Relaxed structures from a DFT study of CH2OH adsorbed on Mo(321) precovered with 2.4 (Cp) per nm²

They can include metastable forms and reference structures, such as a clean host or a free molecule. Learned potentials proposed many of the starting structures, and made any amorphous part.

A slab (C21H23Mo99O), relaxed in rev-vdW-DF2 with the first 45 atoms held:
144
Lattice="13.6343 0 0 -5.9991 12.2436 0 0 0 25" pbc="T T F"
Mo 0 0 6
Mo 2.363 1.36 6
Mo 4.727 2.721 6
Mo 7.09 4.081 6
Mo 9.453 5.442 6
Mo -1.818 6.802 6
Mo 0.545 8.162 6
Mo 2.909 9.523 6
Mo 5.272 10.883 6
Mo 9.271 0.291 6.841
Mo 11.635 1.652 6.841
Mo 0.364 3.012 6.841
Mo 2.727 4.373 6.841
Mo 5.09 5.733 6.841
Mo 7.453 7.093 6.841
Mo -3.818 8.454 6.841
Mo -1.454 9.814 6.841
Mo 0.909 11.175 6.841
Mo 4.908 0.583 7.683
Mo 7.272 1.943 7.683
Mo 9.635 3.304 7.683
Mo -1.636 4.664 7.683
Mo 0.727 6.025 7.683
Mo 3.09 7.385 7.683
Mo 5.454 8.745 7.683
Mo 7.817 10.106 7.683
Mo -3.454 11.466 7.683
Mo 0.545 0.875 8.525
Mo 2.909 2.235 8.525
Mo 5.272 3.595 8.525
Mo 7.635 4.956 8.525
Mo 9.998 6.316 8.525
Mo -1.272 7.677 8.525
Mo 1.091 9.037 8.525
Mo 3.454 10.397 8.525
Mo 5.817 11.758 8.525
Mo 9.817 1.166 9.366
Mo 12.18 2.526 9.366
Mo 0.909 3.887 9.366
Mo 3.272 5.247 9.366
Mo 5.636 6.608 9.366
Mo 7.999 7.968 9.366
Mo -3.272 9.328 9.366
Mo -0.909 10.689 9.366
Mo 1.454 12.049 9.366
Mo 3.086 0.107 10.225
Mo 5.455 1.488 10.205
Mo 7.811 2.844 10.21
Mo 10.17 4.194 10.242
Mo -1.101 5.54 10.225
Mo 1.272 6.92 10.209
Mo 3.644 8.278 10.211
Mo 6 9.641 10.217
Mo -5.276 10.995 10.241
Mo 1.094 1.76 11.045
Mo -0.693 8.565 11.027
Mo 12.389 0.405 11.06
Mo 3.479 3.138 11.06
Mo 5.839 4.51 11.085
Mo 8.204 5.861 11.065
Mo -3.075 7.208 11.07
Mo 1.667 9.941 11.067
Mo 4.019 11.295 11.081
Mo 8.538 8.861 11.838
Mo 7.974 0.725 11.877
Mo 10.352 2.037 11.855
Mo -0.905 3.41 11.866
Mo 1.45 4.769 11.852
Mo 3.811 6.149 11.87
Mo 6.187 7.52 11.908
Mo -2.704 10.195 11.861
Mo -0.36 11.569 11.861
Mo 3.668 0.985 12.717
Mo -0.511 6.436 12.74
Mo 1.843 7.759 12.735
Mo 5.985 2.362 12.766
Mo 8.393 3.689 12.846
Mo 10.764 5.052 12.83
Mo 4.192 9.12 12.798
Mo -4.648 11.875 12.842
Mo 6.589 10.484 12.892
Mo 4.446 12.138 13.442
Mo 12.846 1.241 13.469
Mo 1.645 2.696 13.501
Mo 6.245 5.408 13.474
Mo 8.681 6.691 13.482
Mo -2.535 8.057 13.45
Mo -0.198 9.488 13.534
Mo 3.962 4.009 13.581
Mo 2.137 10.787 13.582
Mo 6.185 0.274 14.286
Mo 8.497 1.622 14.296
Mo 10.995 2.768 14.314
Mo -0.302 4.18 14.283
Mo 1.997 5.665 14.253
Mo -4.393 9.531 14.257
Mo -2.086 11.003 14.319
Mo 4.383 7.146 14.358
Mo 6.671 8.388 14.396
C 9.345 5.027 14.914
C 7.616 11.85 14.884
C 8.45 3.821 15.226
H 13.102 0.552 15.33
H 8.842 5.995 15.336
C 6.791 10.621 15.289
C -4.654 11.643 15.439
H 2.03 0.236 15.607
C 2.786 3.019 15.594
C 10.642 4.773 15.598
C 0.943 9.817 15.608
H 7.467 4.086 15.657
C 1.298 3.05 15.784
H -2.282 5.583 15.787
C -0.542 9.933 15.819
H 5.844 10.893 15.788
H 3.352 2.125 15.87
H 1.416 8.882 15.919
C 9.329 2.883 16.034
C 3.3 4.348 15.962
C 7.759 9.731 16.045
C 1.53 11.12 15.957
H 3.359 8.579 16.137
C 0.97 4.453 16.199
C -4.623 10.454 16.246
C -0.794 11.357 16.229
H 0.829 2.208 16.303
H 4.329 4.518 16.288
C 5.309 8.11 16.35
H 2.572 11.252 16.257
C 10.568 3.572 16.363
C 2.21 5.178 16.411
O 3.859 7.764 16.372
H -1.033 9.115 16.356
C 0.498 12.018 16.423
H 8.907 2.166 16.758
H 0.091 4.69 16.817
H 7.456 9.049 16.844
H 5.382 9.13 16.75
H -1.63 11.624 16.89
H 2.323 6.062 17.036
H -3.913 10.258 17.05
H 6.663 0.611 17.102
H 5.77 7.398 17.05
H 11.252 3.285 17.162

A slab (C21H23Mo99O), relaxed in rev-vdW-DF2 with the first 45 atoms held:
144
Lattice="13.6343 0 0 -5.9991 12.2436 0 0 0 25" pbc="T T F"
Mo 0 0 6
Mo 2.363 1.36 6
Mo 4.727 2.721 6
Mo 7.09 4.081 6
Mo 9.453 5.442 6
Mo -1.818 6.802 6
Mo 0.545 8.162 6
Mo 2.909 9.523 6
Mo 5.272 10.883 6
Mo 9.271 0.291 6.841
Mo 11.635 1.652 6.841
Mo 0.364 3.012 6.841
Mo 2.727 4.373 6.841
Mo 5.09 5.733 6.841
Mo 7.453 7.093 6.841
Mo -3.818 8.454 6.841
Mo -1.454 9.814 6.841
Mo 0.909 11.175 6.841
Mo 4.908 0.583 7.683
Mo 7.272 1.943 7.683
Mo 9.635 3.304 7.683
Mo -1.636 4.664 7.683
Mo 0.727 6.025 7.683
Mo 3.09 7.385 7.683
Mo 5.454 8.745 7.683
Mo 7.817 10.106 7.683
Mo -3.454 11.466 7.683
Mo 0.545 0.875 8.525
Mo 2.909 2.235 8.525
Mo 5.272 3.595 8.525
Mo 7.635 4.956 8.525
Mo 9.998 6.316 8.525
Mo -1.272 7.677 8.525
Mo 1.091 9.037 8.525
Mo 3.454 10.397 8.525
Mo 5.817 11.758 8.525
Mo 9.817 1.166 9.366
Mo 12.18 2.526 9.366
Mo 0.909 3.887 9.366
Mo 3.272 5.247 9.366
Mo 5.636 6.608 9.366
Mo 7.999 7.968 9.366
Mo -3.272 9.328 9.366
Mo -0.909 10.689 9.366
Mo 1.454 12.049 9.366
Mo 3.086 0.124 10.22
Mo 5.461 1.481 10.228
Mo 7.816 2.833 10.228
Mo 10.175 4.196 10.219
Mo -1.095 5.562 10.217
Mo 1.272 6.919 10.23
Mo 3.638 8.27 10.222
Mo 6.001 9.634 10.216
Mo -5.271 11.005 10.205
Mo 8.206 5.85 11.037
Mo 4.019 11.298 11.022
Mo 12.387 0.407 11.065
Mo 1.111 1.778 11.08
Mo 3.487 3.147 11.071
Mo 5.846 4.511 11.074
Mo -3.064 7.212 11.062
Mo -0.717 8.582 11.08
Mo 1.661 9.94 11.066
Mo 7.986 0.683 11.921
Mo 10.364 2.044 11.867
Mo -0.925 3.41 11.874
Mo 1.453 4.781 11.872
Mo 3.785 6.133 11.934
Mo 6.189 7.478 11.897
Mo 8.55 8.848 11.862
Mo -2.743 10.221 11.868
Mo -0.373 11.582 11.877
Mo 10.738 5.047 12.744
Mo 4.208 9.139 12.724
Mo 6.577 10.469 12.729
Mo 3.688 0.975 12.759
Mo 6.034 2.334 12.77
Mo 8.379 3.708 12.768
Mo -0.508 6.412 12.775
Mo 1.817 7.778 12.768
Mo -4.727 11.861 12.795
Mo 1.631 2.65 13.426
Mo 2.144 10.774 13.432
Mo 3.995 4.01 13.462
Mo 6.327 5.356 13.459
Mo 8.713 6.741 13.523
Mo -0.198 9.467 13.458
Mo 4.534 12.152 13.529
Mo 12.871 1.226 13.565
Mo -2.586 8.049 13.55
Mo -0.359 4.262 14.2
Mo -2.169 11.089 14.191
Mo 8.603 1.504 14.3
Mo 10.921 2.931 14.28
Mo 4.334 7.098 14.336
Mo 6.75 8.318 14.343
Mo -4.541 9.736 14.302
Mo 6.143 0.175 14.485
Mo 1.947 5.531 14.483
H 3.582 9.323 15.241
C 11.764 0.254 15.555
C 9.917 7.039 15.567
C 10.286 0.327 15.798
H 10.432 6.108 15.812
C 8.447 7.159 15.823
H 6.313 11.594 15.829
C 12.327 1.569 15.909
C -3.115 8.344 15.893
O 3.788 8.618 15.94
H 4.532 2.234 15.962
C 5.23 8.511 16.064
H 5.658 9.537 16.079
C 5.173 1.392 16.204
H -0.269 1.675 16.23
C 10.006 1.734 16.234
H -2.066 8.457 16.183
C 4.74 0.025 16.334
H 7.946 6.328 16.328
C 8.21 8.563 16.275
H 3.841 11.731 16.342
C 6.577 1.437 16.444
C 11.275 2.424 16.413
C 0.581 5.843 16.43
H -0.474 6.118 16.405
C -4.137 9.23 16.41
H -2.314 11.958 16.43
H 7.159 2.358 16.495
C 1.108 4.509 16.458
C 2.537 4.601 16.548
C 1.67 6.752 16.49
H 1.599 7.834 16.487
H 0.528 3.591 16.575
C 2.883 5.987 16.578
C 7.015 0.103 16.748
H 3.219 3.767 16.687
C -0.106 11.486 16.691
H 3.877 6.366 16.817
H 9.186 1.987 16.912
H -0.097 10.417 16.889
H 5.42 8.03 17.036
H 7.432 8.82 16.996
H 2.018 12.044 17.033
H 11.424 3.271 17.085
H -3.951 10.059 17.095

A slab (C21H23Mo99O), relaxed in rev-vdW-DF2 with the first 45 atoms held:
144
Lattice="13.6343 0 0 -5.9991 12.2436 0 0 0 25" pbc="T T F"
Mo 0 0 6
Mo 2.363 1.36 6
Mo 4.727 2.721 6
Mo 7.09 4.081 6
Mo 9.453 5.442 6
Mo -1.818 6.802 6
Mo 0.545 8.162 6
Mo 2.909 9.523 6
Mo 5.272 10.883 6
Mo 9.271 0.291 6.841
Mo 11.635 1.652 6.841
Mo 0.364 3.012 6.841
Mo 2.727 4.373 6.841
Mo 5.09 5.733 6.841
Mo 7.453 7.093 6.841
Mo -3.818 8.454 6.841
Mo -1.454 9.814 6.841
Mo 0.909 11.175 6.841
Mo 4.908 0.583 7.683
Mo 7.272 1.943 7.683
Mo 9.635 3.304 7.683
Mo -1.636 4.664 7.683
Mo 0.727 6.025 7.683
Mo 3.09 7.385 7.683
Mo 5.454 8.745 7.683
Mo 7.817 10.106 7.683
Mo -3.454 11.466 7.683
Mo 0.545 0.875 8.525
Mo 2.909 2.235 8.525
Mo 5.272 3.595 8.525
Mo 7.635 4.956 8.525
Mo 9.998 6.316 8.525
Mo -1.272 7.677 8.525
Mo 1.091 9.037 8.525
Mo 3.454 10.397 8.525
Mo 5.817 11.758 8.525
Mo 9.817 1.166 9.366
Mo 12.18 2.526 9.366
Mo 0.909 3.887 9.366
Mo 3.272 5.247 9.366
Mo 5.636 6.608 9.366
Mo 7.999 7.968 9.366
Mo -3.272 9.328 9.366
Mo -0.909 10.689 9.366
Mo 1.454 12.049 9.366
Mo 3.087 0.117 10.219
Mo 5.461 1.476 10.228
Mo 7.814 2.831 10.226
Mo 10.176 4.199 10.215
Mo -1.095 5.564 10.215
Mo 1.27 6.922 10.226
Mo 3.64 8.277 10.228
Mo 6 9.633 10.218
Mo -5.272 11.004 10.21
Mo 8.203 5.85 11.039
Mo 4.018 11.298 11.037
Mo 12.385 0.413 11.063
Mo 1.11 1.777 11.079
Mo 3.483 3.135 11.058
Mo 5.843 4.508 11.066
Mo -3.068 7.217 11.064
Mo -0.714 8.581 11.082
Mo 1.665 9.939 11.072
Mo 7.991 0.676 11.927
Mo 10.358 2.054 11.859
Mo -0.924 3.414 11.867
Mo 1.451 4.78 11.874
Mo 3.781 6.12 11.89
Mo 6.195 7.479 11.902
Mo 8.541 8.847 11.88
Mo -2.743 10.22 11.867
Mo -0.368 11.578 11.883
Mo 10.739 5.059 12.74
Mo 4.211 9.133 12.746
Mo 6.574 10.482 12.723
Mo 3.685 0.966 12.758
Mo 6.027 2.332 12.767
Mo 8.375 3.708 12.76
Mo -0.506 6.413 12.776
Mo 1.828 7.772 12.774
Mo -4.732 11.863 12.798
Mo 1.637 2.654 13.434
Mo 3.972 3.976 13.438
Mo 6.325 5.357 13.467
Mo 8.693 6.734 13.53
Mo -0.193 9.468 13.456
Mo 2.153 10.766 13.451
Mo 4.545 12.184 13.539
Mo 12.869 1.245 13.563
Mo -2.589 8.051 13.553
Mo -0.352 4.263 14.193
Mo -2.173 11.089 14.193
Mo 8.601 1.51 14.302
Mo 10.908 2.965 14.262
Mo 4.382 6.938 14.261
Mo -4.53 9.729 14.303
Mo 6.718 8.346 14.386
Mo 6.143 0.173 14.489
Mo 1.951 5.574 14.49
H 4.999 10.063 15.177
C 11.783 0.367 15.574
C 9.932 7.033 15.574
C 10.298 0.408 15.811
H 10.458 6.104 15.803
C 8.468 7.144 15.846
C 12.313 1.698 15.919
C -3.106 8.341 15.898
O 5.545 9.632 15.918
H 6.344 11.73 15.89
H 4.437 2.17 15.969
C 5.073 8.277 16.036
H 3.96 8.302 16.054
C 5.122 1.363 16.209
H -0.286 1.834 16.241
C 9.987 1.817 16.223
H -2.056 8.467 16.179
H 7.962 6.305 16.333
H -0.34 6.645 16.32
C 8.229 8.538 16.301
C -1.238 12.218 16.341
C 6.52 1.481 16.445
C 11.24 2.533 16.408
C 0.925 4.787 16.449
C 0.646 6.195 16.413
C -4.131 9.216 16.427
H 3.882 11.818 16.387
H 7.06 2.428 16.474
C 1.872 6.894 16.501
H 1.97 7.976 16.49
H -2.274 11.854 16.456
H 0.183 3.996 16.613
C 2.348 4.627 16.588
C 2.934 5.929 16.611
C 7.03 0.174 16.747
H 2.87 3.686 16.733
C -0.043 11.496 16.693
H 3.979 6.124 16.848
H 9.151 2.067 16.884
H 0.021 10.43 16.895
H 5.431 7.888 17.002
H 7.417 8.826 16.969
H 2.048 12.171 17.035
H 11.364 3.398 17.062
H -3.952 10.061 17.093

A slab (C21H23Mo99O), relaxed in rev-vdW-DF2 with the first 45 atoms held:
144
Lattice="13.6343 0 0 -5.9991 12.2436 0 0 0 25" pbc="T T F"
Mo 0 0 6
Mo 2.363 1.36 6
Mo 4.727 2.721 6
Mo 7.09 4.081 6
Mo 9.453 5.442 6
Mo -1.818 6.802 6
Mo 0.545 8.162 6
Mo 2.909 9.523 6
Mo 5.272 10.883 6
Mo 9.271 0.291 6.841
Mo 11.635 1.652 6.841
Mo 0.364 3.012 6.841
Mo 2.727 4.373 6.841
Mo 5.09 5.733 6.841
Mo 7.453 7.093 6.841
Mo -3.818 8.454 6.841
Mo -1.454 9.814 6.841
Mo 0.909 11.175 6.841
Mo 4.908 0.583 7.683
Mo 7.272 1.943 7.683
Mo 9.635 3.304 7.683
Mo -1.636 4.664 7.683
Mo 0.727 6.025 7.683
Mo 3.09 7.385 7.683
Mo 5.454 8.745 7.683
Mo 7.817 10.106 7.683
Mo -3.454 11.466 7.683
Mo 0.545 0.875 8.525
Mo 2.909 2.235 8.525
Mo 5.272 3.595 8.525
Mo 7.635 4.956 8.525
Mo 9.998 6.316 8.525
Mo -1.272 7.677 8.525
Mo 1.091 9.037 8.525
Mo 3.454 10.397 8.525
Mo 5.817 11.758 8.525
Mo 9.817 1.166 9.366
Mo 12.18 2.526 9.366
Mo 0.909 3.887 9.366
Mo 3.272 5.247 9.366
Mo 5.636 6.608 9.366
Mo 7.999 7.968 9.366
Mo -3.272 9.328 9.366
Mo -0.909 10.689 9.366
Mo 1.454 12.049 9.366
Mo 3.084 0.121 10.221
Mo 5.461 1.478 10.226
Mo 7.818 2.833 10.228
Mo 10.173 4.196 10.215
Mo -1.091 5.555 10.21
Mo 1.272 6.923 10.23
Mo 3.642 8.277 10.226
Mo 6.002 9.632 10.228
Mo -5.272 11.002 10.207
Mo 8.203 5.853 11.037
Mo 4.023 11.298 11.024
Mo 12.387 0.404 11.068
Mo 1.106 1.775 11.069
Mo 3.482 3.148 11.065
Mo 5.851 4.5 11.076
Mo -3.064 7.212 11.058
Mo -0.716 8.584 11.079
Mo 1.658 9.941 11.062
Mo 7.986 0.681 11.922
Mo 10.366 2.041 11.866
Mo -0.923 3.413 11.862
Mo 1.454 4.779 11.885
Mo 3.811 6.147 11.899
Mo 6.172 7.473 11.921
Mo 8.549 8.852 11.869
Mo -2.75 10.22 11.87
Mo -0.372 11.584 11.878
Mo 10.745 5.042 12.736
Mo 4.199 9.151 12.74
Mo 6.571 10.475 12.748
Mo 3.687 0.975 12.758
Mo 6.029 2.333 12.771
Mo 8.385 3.702 12.771
Mo -0.531 6.412 12.789
Mo 1.85 7.758 12.754
Mo -4.728 11.867 12.793
Mo 1.612 2.628 13.421
Mo 2.136 10.779 13.418
Mo 3.973 4.019 13.458
Mo 6.316 5.332 13.457
Mo 8.721 6.74 13.517
Mo -0.201 9.468 13.452
Mo 4.541 12.183 13.516
Mo 12.879 1.25 13.568
Mo -2.577 8.048 13.551
Mo -2.173 11.088 14.2
Mo 8.597 1.499 14.303
Mo 10.947 2.949 14.276
Mo -0.332 4.33 14.281
Mo 1.939 5.541 14.303
Mo 6.781 8.321 14.308
Mo -4.53 9.737 14.307
Mo 6.127 0.189 14.49
Mo 4.268 7.025 14.462
C 9.973 7.022 15.544
C 11.766 0.269 15.562
H 3.182 9.586 15.737
C 10.285 0.325 15.788
H 10.511 6.101 15.777
C 8.503 7.105 15.807
H 6.316 11.604 15.818
C 12.316 1.584 15.929
C -3.084 8.335 15.885
H 4.528 2.269 16.007
C 3.606 8.623 16.014
H 2.058 3.242 16.132
C 5.164 1.413 16.214
H -0.284 1.726 16.248
C 9.99 1.732 16.218
C 0.843 4.766 16.229
C 4.998 8.35 16.223
H -2.039 8.457 16.184
H 5.748 9.151 16.25
C 4.72 0.049 16.336
H 8.038 6.254 16.315
H 1.79 7.378 16.336
C 2.876 7.44 16.324
C 8.241 8.499 16.275
H 3.846 11.727 16.334
C 11.25 2.431 16.413
H -0.239 4.386 16.363
C -4.125 9.191 16.416
H -2.337 11.991 16.427
C 6.568 1.442 16.453
H 7.157 2.357 16.51
C 6.997 0.103 16.749
C 3.811 6.434 16.743
C 5.114 6.993 16.697
C -0.133 11.496 16.688
H 9.164 1.976 16.893
O 1.737 3.833 16.852
H 0.821 5.653 16.884
H -0.134 10.426 16.882
H 6.028 6.49 16.999
H 7.46 8.725 17.002
H 1.997 12.037 17.036
H 11.387 3.276 17.088
H 3.553 5.426 17.061
H -3.957 10.02 17.105
